DFT results

With PBEsol, we obtain for a neutral Te-on-Li antisite in LiNbTe2 (P63/mmc) (32-atom cell) (remark: doubtful: the moment doesn't fit the electron count, so bands are partly filled on this k-mesh) a cell spin magnetic moment of 0.895 μB and a highest spin moment of any atom of 0.232 μB.
Calculations on the neutral Ge vacancy (VGe) in Li2CaGe (Fm-3m, #225) (64-atom simulation cell) with r2SCAN yield a mean outward NN displacement Δr around the defect of 0.045 Å and a displacement d_max of the most displaced host atom of 0.113 Å.
With r2SCAN, we obtain for AuCu (I4_1/amd, #141) a computed band gap of 0.00 eV.
Calculations on a neutral La-on-Al antisite (LaAl) in La2Rh3Al (R-3m, #166) (24-atom supercell, referenced to the pure elements) with HSE06 (remark: doubtful: it includes the strain energy of another functional's geometry) yield an E_f of 2.74 eV.
With r2SCAN, we obtain for the neutral Te vacancy (VTe) (next to 2 Ga and 4 In) in In4Ga3Te6Se (P-1, #2) (28-atom simulation cell) a mean outward NN displacement Δr around the defect of -0.555 Å and a displacement d_max of the most displaced host atom of 2.986 Å.
Calculations on MoSTe (Pmmn, #59) with MACE-MPA-0+D3(BJ) (machine-learned potential) yield an atomic volume of 21.8 Å^3/atom.
With PBEsol+DMFT, we obtain for Sc2Mn3Fe (P6_3/mmc, #194) a maximum PM-phase persistent d-shell moment of 0.567 μB and a maximum short-time (τ = 0) d-shell moment of 2.126 μB.
With r2SCAN+D3(BJ), we obtain for Sn substituting for S in 2H-TaS2 (P63/mmc) (6.25% Sn) a lattice parameter along the a axis of 3.303 Å, a c-axis lattice parameter of 11.96 Å, a mean distance between the dopant and its 3 nearest neighbours of 2.662 Å and a volume change per atom of -2.104 %.